Computed values

With detailed balance with unit sticking on r2SCAN+rVV10//rev-vdW-DF2, we obtain for MoO2I2 adsorbed on Mo(321) (remark: the same calculation in rev-vdW-DF2 missed its lab check on binding energies) a log10 of the rate constant for desorption in s⁻¹ at 200 °C of -64.3, a log10 of the rate constant for desorption in s⁻¹ at 300 °C of -50.0 and a log10 of the rate constant for desorption in s⁻¹ at 400 °C of -39.9. Calculations on CH3NH2 on Hf/N-terminated HfN(100) with detailed balance with unit sticking on r2SCAN+rVV10//rev-vdW-DF2 (remark: the same calculation in rev-vdW-DF2 missed its lab check on binding energies; the program warned about an electronic state) yield a log10 of the rate constant for desorption in s⁻¹ at 200 °C of 3.0, a log10 of the rate constant for desorption in s⁻¹ at 300 °C of 5.3 and a log10 of the rate constant for desorption in s⁻¹ at 400 °C of 6.8. With detailed balance with unit sticking on RPBE//rev-vdW-DF2, we obtain for Ir(111) with adsorbed N2H4 (remark: the same calculation in rev-vdW-DF2 missed its lab check on binding energies) a log10 of the rate constant for desorption in s⁻¹ at 200 °C of 10.3, a log10 of the rate constant for desorption in s⁻¹ at 300 °C of 11.4 and a log10 of the rate constant for desorption in s⁻¹ at 400 °C of 12.2. Calculations on Ru(10-15) with adsorbed CH3NH2 with detailed balance with unit sticking on rev-vdW-DF2 (remark: this method missed its lab check on binding energies) yield a log10 of the rate constant for desorption in s⁻¹ at 200 °C of 0.6, a log10 of the rate constant for desorption in s⁻¹ at 300 °C of 3.3 and a log10 of the rate constant for desorption in s⁻¹ at 400 °C of 5.1. Calculations on Al(CH3CH(CH2)CH3)2Cl* on CoAl(110) with mixed Al/Co termination with detailed balance with unit sticking on rev-vdW-DF2 (remark: this method missed its lab check on binding energies; some starts fell apart, so it may be short-lived) yield a log10 of the rate constant for desorption in s⁻¹ at 200 °C of -3.4, a log10 of the rate constant for desorption in s⁻¹ at 300 °C of 0.4 and a log10 of the rate constant for desorption in s⁻¹ at 400 °C of 3.1. With detailed balance with unit sticking on rev-vdW-DF2, we obtain for CHCCHCO(ads) on CoSi2(111) with Si termination (remark: this method missed its lab check on binding energies) a log10 of the rate constant for desorption in s⁻¹ at 200 °C of -12.6, a log10 of the rate constant for desorption in s⁻¹ at 300 °C of -6.8 and a log10 of the rate constant for desorption in s⁻¹ at 400 °C of -2.8. Calculations on CH3CH2CH3* on NiSi(010) (Ni/Si termination, cell with b < a < c) with detailed balance with unit sticking on rev-vdW-DF2 (remark: this method missed its lab check on binding energies) yield a log10 of the rate constant for desorption in s⁻¹ at 200 °C of 12.1, a log10 of the rate constant for desorption in s⁻¹ at 300 °C of 12.5 and a log10 of the rate constant for desorption in s⁻¹ at 400 °C of 12.8. Calculations on Si2Cl6 adsorbed on C49 TiSi2(021) with Si termination (a < c < b setting) with detailed balance with unit sticking on r2SCAN+rVV10//rev-vdW-DF2 (remark: the same calculation in rev-vdW-DF2 missed its lab check on binding energies) yield a log10 of the rate constant for desorption in s⁻¹ at 200 °C of 12.5, a log10 of the rate constant for desorption in s⁻¹ at 300 °C of 13.2 and a log10 of the rate constant for desorption in s⁻¹ at 400 °C of 13.7. With detailed balance with unit sticking on rev-vdW-DF2, we obtain for Ni(111) with adsorbed CH2NH (remark: this method missed its lab check on binding energies) a log10 of the rate constant for desorption in s⁻¹ at 200 °C of 3.6, a log10 of the rate constant for desorption in s⁻¹ at 300 °C of 6.0 and a log10 of the rate constant for desorption in s⁻¹ at 400 °C of 7.7. Calculations on CH3CHCH2 on Si-terminated tetragonal MoSi2(112) with detailed balance with unit sticking on optB88-vdW//rev-vdW-DF2 (remark: the same calculation in rev-vdW-DF2 missed its lab check on binding energies) yield a log10 of the rate constant for desorption in s⁻¹ at 200 °C of 5.2, a log10 of the rate constant for desorption in s⁻¹ at 300 °C of 7.4 and a log10 of the rate constant for desorption in s⁻¹ at 400 °C of 8.9. With detailed balance with unit sticking on rev-vdW-DF2, we obtain for Al(CH3)BrCl on the γ-TiAl(110) surface terminated by Al (remark: this method missed its lab check on binding energies) a log10 of the rate constant for desorption in s⁻¹ at 200 °C of -0.6, a log10 of the rate constant for desorption in s⁻¹ at 300 °C of 2.5 and a log10 of the rate constant for desorption in s⁻¹ at 400 °C of 4.6. With detailed balance with unit sticking on RPBE//rev-vdW-DF2, we obtain for Rh(111) with adsorbed RhF4 (remark: the same calculation in rev-vdW-DF2 missed its lab check on binding energies) a log10 of the rate constant for desorption in s⁻¹ at 200 °C of -8.1, a log10 of the rate constant for desorption in s⁻¹ at 300 °C of -3.7 and a log10 of the rate constant for desorption in s⁻¹ at 400 °C of -0.6. With detailed balance with unit sticking on r2SCAN+rVV10//rev-vdW-DF2, we obtain for cyclo[C(CHCH3)CHCHCHCH] adsorbed on Al/Ni-terminated NiAl(110) (remark: the same calculation in rev-vdW-DF2 missed its lab check on binding energies) a log10 of the rate constant for desorption in s⁻¹ at 200 °C of 1.7, a log10 of the rate constant for desorption in s⁻¹ at 300 °C of 4.6 and a log10 of the rate constant for desorption in s⁻¹ at 400 °C of 6.7. Calculations on AlH2Cp adsorbed on Al-terminated Al3Ta(110) with detailed balance with unit sticking on r2SCAN+rVV10//rev-vdW-DF2 (remark: the same calculation in rev-vdW-DF2 missed its lab check on binding energies) yield a log10 of the rate constant for desorption in s⁻¹ at 200 °C of -10.3, a log10 of the rate constant for desorption in s⁻¹ at 300 °C of -5.3 and a log10 of the rate constant for desorption in s⁻¹ at 400 °C of -1.9. Calculations on CH4 on Al/Rh-terminated RhAl(110) with detailed balance with unit sticking on rev-vdW-DF2 (remark: this method missed its lab check on binding energies) yield a log10 of the rate constant for desorption in s⁻¹ at 200 °C of 11.4, a log10 of the rate constant for desorption in s⁻¹ at 300 °C of 11.4 and a log10 of the rate constant for desorption in s⁻¹ at 400 °C of 11.4. With detailed balance with unit sticking on optB88-vdW//rev-vdW-DF2, we obtain for H2O on N/Ti-terminated TiN(100) (remark: the same calculation in rev-vdW-DF2 missed its lab check on binding energies) a log10 of the rate constant for desorption in s⁻¹ at 200 °C of 9.2, a log10 of the rate constant for desorption in s⁻¹ at 300 °C of 10.2 and a log10 of the rate constant for desorption in s⁻¹ at 400 °C of 10.8.